{"formula": "Co3FeN4", "sg": "P-43m, cubic", "xc": "r2SCAN meta-GGA", "volume [Å³ per atom]": 9.5}